Simulation summary

r2SCAN predicts that AlBPSb (#156) (-1% equibiaxial strain in (0001)) has a mean atomic volume of 19 Å³/atom.
PBEsol gives WC-type MoP a N(E) within ~0.2 eV of EF of 0.387 states/eV per atom and an average electron speed at the Fermi level of 6.274 10⁵ m/s.
PBEsol predicts that RuCoAl (Cmcm) (remark: without LO-TO splitting) has a highest-frequency Γ mode without LO–TO splitting of 416 cm⁻¹.
HSE06 predicts that S2TeY2 (#71) has a mean atomic volume of 30 Å³/atom.
HSE06 gives Rh5W3 (#38) a Debye temperature ΘD from the average sound velocity of 448.9 K.
PBEsol predicts that CdClLiSe (#160) has an E_f of -1.1 eV/atom.
r2SCAN+D3(BJ) predicts that CdI6Pb2 (#162) (at p = 6 GPa) has a calculated smallest direct gap of 2.462 eV.
r2SCAN predicts that GeSi3 (P3m1) (at 4 GPa) has a mean atomic volume of 20 Å³/atom.
r2SCAN predicts that AlBN2 (R3m) (at 1.5 GPa) has a unit-cell parameter a of 2.847 Å, a cell length c of 13.95 Å, a crystallographic density Dx of 3.349 g/cm³, a mean nearest-neighbour distance of 1.640 Å, a shortest center-to-vertex distance in the Al coordination polyhedron of 1.798 Å and a longest center-to-vertex distance in the Al coordination polyhedron of 1.869 Å.
HISS predicts that Al9Mo2W (#69) has a N(E) within ~0.4 eV of EF of 0.264 states/eV per atom.
TM predicts that ordered MgMnSi0.75Ge0.25 (#107) (remark: not the ground state; doubtful: the cell isn't fully relaxed) has a magnetic moment per atom of 0.7 μB/atom.
LDA gives IrRu (#221) a N(E) within ~0.2 eV of EF of 2.214 states/eV per atom, an average electron speed at the Fermi level of 2.886 10⁵ m/s, a spin polarization near the Fermi level of 1.15 % and a largest local magnetic moment (spin contribution) of 0.068 Bohr magnetons.
PBEsol predicts that CrNi2Pd (P4/mmm) has a lowest optical-branch frequency at the BZ center (negative for an imaginary mode) of 165.7 cm⁻¹.
r2SCAN gives Fe2MnNZn (#123) a magnetic moment per atom of 1.6 μB/atom.
PBEsol gives Cu2CoSiS4 (Pc) (remark: not the ground state) a magnetic moment per atom of 0.4 μB/atom.
HSE06 gives CaPt2Sn (P4/mmm) a C13 of 102.4 GPa, a C33 of 135.5 GPa, a C44 of 30.47 GPa, a VRH Poisson's ratio of 0.399, a longitudinal sound speed in the polycrystalline material of 3.494 km/s and a transverse elastic wave velocity in the polycrystal of 1.430 km/s.
EAM (force field) gives Ag2AuMg3Pd6 (#12) (remark: doubtful: it relaxed to a cell whose proportions differ from the given one's by over 8%; without LO-TO splitting) a highest-frequency Γ mode without LO–TO splitting of 336 cm⁻¹.
PBEsol predicts that WNb (P42/mmc) has an ab-plane electron-phonon resistivity at 300 K of 50.44 uOhm cm, a c-axis ρe-ph at 300 K of 61.16 uOhm cm, an electron-phonon coupling strength λ of 0.611 and an electron MFP at 300 K of 2.495 nm.
vdW-DF-cx predicts that AgH2K (#12) (remark: without LO-TO splitting) has a highest-frequency Γ mode without LO–TO splitting of 1198 cm⁻¹.
PET-MAD-S 1.6 (machine-learned potential) gives F4La2S2Sr (#139) a mean atomic volume of 18 Å³/atom.
PBEsol predicts that Ag2H6IrNa (#225) has an electron band mass of 0.61 m_e.
PBEsol gives Mn3Ti2Y (#123) a transverse elastic wave velocity in the polycrystal of 2.831 km/s and a Debye temperature ΘD from the average sound velocity of 383.5 K.
HISS gives PbMgCd2Zn2Se6 (Cm) a calculated band-gap energy of 2.5 eV.
PBEsol on HSE06 bands + spin-orbit coupling predicts that LiPtScSi (#216) (-1% equibiaxial strain in (001)) has a directionally averaged electron mobility at 300 K of 58.18 cm2/V·s, a mean electron mobility in the plane of strain at 300 K of 67.63 cm2/V·s and a mobility of electrons along the normal to the strained plane at T = 300 K of 39.28 cm2/V·s.
rVV10 predicts that CCuF3O3S (#148) has an E_f of -1.2 eV/atom.
HSE06 predicts that As3Ga6P2Sb (#115) (+3% biaxial (001) strain at constant perpendicular cell length) has a lowest optical-branch frequency at the BZ center (negative for an imaginary mode) of 53.15 cm⁻¹.
r2SCAN predicts that AlAu5In (#123) has a crystallographic density Dx of 14.53 g/cm³, a mean nearest-neighbour distance of 2.699 Å, a unit-cell parameter a of 4.298 Å, a cell length c of 6.966 Å and a mean bond length between the In site and its 12 nearest neighbours of 2.981 Å.
HSE06 gives AlGa2Ir3 (#123) a mean atomic volume of 14 Å³/atom.
LDA predicts that RuTaV3W (#44) (remark: doubtful: it includes the strain energy of another functional's geometry) has an E_f of -0.2 eV/atom.
r2SCAN gives spinel MgO4V2 (+0.8% strain applied along the [001] axis) (remark: not the ground state) a magnetic moment per atom of 0.6 μB/atom.
PET-OMat-S (machine-learned potential) predicts that Ag2BGaSSe3 (#1) has a transverse elastic wave velocity in the polycrystal of 1.846 km/s and a Debye temperature ΘD from the average sound velocity of 221.7 K.
PBEsol+DMFT predicts that TiSi3C4 (Amm2) (+2.25% uniaxial strain along [010]) has a maximum PM-phase persistent d-shell moment of 0.000 Bohr magnetons and a largest instantaneous d-electron local moment of 1.435 Bohr magnetons.